- zirconium gallium silicide Zr2GaSi3 (Pmma), (110) surface: r²SCAN work function 4.01 eV
- iron gallium germanide Fe3GaGe2 (P6/mmm), (11-21) surface: r²SCAN work function 4.45 eV
- titanium osmium germanide Ti4Os5Ge (R-3m), (11-20) surface: r²SCAN work function 4.70 eV
- tungsten silicide(11-2) surface (C2/c): r²SCAN work function 4.48 eV; vs experiment: WSi2 (I4/mmm): work function 4.62 eV
- Sc-Rh-Ga compound Sc2Rh3Ga9 (C2/c), (31-1) surface: r²SCAN work function 3.91 eV
- titanium tantalum nitride TiTa3N4 (P-6m2), (11-20) surface: r²SCAN work function 4.50 eV
- K-Pt-Ga compound KPtGa6 (P4/nbm), (001) surface: r²SCAN work function 1.72 eV
- CaLa2Ga6 (P6/mmm), (10-11) surface: r²SCAN work function 3.41 eV
- osmium silicide Os2Si (P-3m1), (0001) surface: r²SCAN+rVV10 work function 5.03 eV
- Hf-Pd-Au compound Hf9Pd4Au (P4/mmm), (107) surface: r²SCAN work function 4.02 eV
- Sc-Cu-Be compound Sc4Cu7Be (P-3m1), (10-11) surface: r²SCAN work function 3.16 eV
- Na-Ca compound Na8Ca (I4/mmm), (100) surface: r²SCAN work function 2.61 eV
- cesium platinum telluride CsPt2Te3 (Pmmn), (101) surface: r²SCAN+rVV10 work function 3.99 eV
- hafnium aluminum germanide HfAl2Ge (I4/mmm), (101) surface: r²SCAN work function 4.26 eV
- Ca-Ir-In compound CaIrIn4 (Pmma), (012) surface: r²SCAN work function 4.02 eV
- Ir2Ru2Si3P(20-1) surface (P2_1/c): r²SCAN work function 4.85 eV
- TiBeSi (Pnma), (010) surface: r²SCAN work function 4.44 eV
- Mn2Co8Pt10B (R-3m), (0001) surface: r²SCAN work function 5.00 eV
- Cu2NiSi (P21/m), (201) surface, no spin: r²SCAN work function 4.88 eV
- Mo-Ga compound Mo5Ga (P-3m1), (11-20) surface: r²SCAN work function 4.72 eV
- Zr8C5O4(20-1) surface (C2/m): r²SCAN work function 2.99 eV
- Sc2GeTe (R-3m), (10-17) surface: r²SCAN work function 4.47 eV
- Sc-W-Ru compound Sc4WRu5 (P4/m), (100) surface: r²SCAN work function 3.57 eV
- neodymium yttrium germanide Nd3Y2Ge3 (P6_3/mcm), (11-22) surface: r²SCAN work function 3.24 eV